DFT results

Within r2SCAN ΔSCF on r2SCAN+rVV10 geometries, a C atom (in C8H10O2Ru; bonded to 2 H, C and Ru; one of 2 alike) of the adsorbed product of the step Ru(dmbd)(CO)3 → Ru(dmbd)(CO)2* + CO* (dmbd = 2,3-dimethylbutadiene) on clean (0001) surface of ruthenium (adsorbed at an areal density of 0.99/nm²) (remark: not checked against measurements; the product may have lower forms) is found to have an initial-state part of the C 1s shift (relative to C bonded to 2 H, C and Ru in gaseous Ru(dmbd)(CO)3, after adding the adsorbate-free surface's work function) of 0.80 eV.
A C atom (bonded to 3 H and Al; one of 3 alike) of intact adsorbed AlMe3 on TiN(111), with a full layer of O in the places of the next N, and H on one O in three (coverage 1.08 per nm²) was studied in r2SCAN ΔSCF on r2SCAN+rVV10 geometries (remark: not checked against measurements; an idealized termination), where its initial-state part of the C 1s shift (relative to C bonded to 3 H and Al in gaseous AlMe3, after adding the adsorbate-free surface's work function) equals -0.93 eV.